Computed values

TaMoS2Se2 [#26], ultrathin sheet, number of layers: 1 by r2SCAN+rVV10 → calculated electronic band gap 0.00 eV
CuAl2-type AgIn2, beryllium substituting for indium, 1 of 16 replaced by MS-PBEl → near-Fermi-level density of states (DOS, window half-width ≈ 0.4 eV) 0.361 states/eV per atom
WSTe, neutral vacant tungsten site (12-fold site) in a sheet, 36-atom supercell, referenced to the pure elements by HSE → E_f 4.44 eV
WSeTe [#12], ultrathin sheet, thickness of 4 layers by r2SCAN+D3(BJ) → cleaving energy 0.43 J m-2
Y6MoSb2 [#189], (10-10) slab, 14.0 Å thick by GGA-PBEsol → calculated electronic band gap 0.00 eV
ZrS2 [#166], ultrathin sheet, thickness of 2 layers by HSE06+D3 → ⟨dNN⟩ 2.557 Å, geometric thickness (center to center of the outermost atoms) 9.002 Å, average interlayer spacing 6.127 Å
LaIrSiN [#129], gallium substituting for silicon, 1 of 8 replaced by r2SCAN+D3(BJ)-ATM+SOC → near-Fermi-level density of states (DOS, window half-width ≈ 0.4 eV) 0.326 states/eV per atom
melilite-type Ba2CuGe2O7, (100) slab, 8.5 Å thick by PBEsol+U → conduction band minimum below the vacuum level 2.94 eV
BaMnIrAs2 [#119], neutral vacant barium site, 25-atom supercell, referenced to the pure elements by GGA-PBEsol (remark: not the ground state) → E_f 2.45 eV
Fe3C-type Pt3Si by r²SCAN → unit-cell edge length a 5.654 Å, length of lattice vector b 7.569 Å, lattice parameter c 5.550 Å, volumetric mass density 17.15 g/cm³, ⟨dNN⟩ 2.367 Å, shortest nearest-neighbor distance 2.352 Å; vs measured: density 17.19 g/cm³ (β, CFe3 type)
LaAu2ZnGa [#119], (100) slab, 4.3 Å thick by GGA-PBEsol → near-Fermi-level density of states (DOS, window half-width ≈ 0.2 eV) 1.206 states/eV per atom
Fe7Ni2 [#164] by GGA-PBEsol → second-order elastic constant C13 109.0 GPa, second-order elastic constant C33 383.5 GPa, second-order elastic constant C44 67.90 GPa, highest spin magnetic moment among all atomic sites 2.673 μB, ν (Hill average) 0.323, longitudinal wave speed cL in a polycrystal 6.038 km/s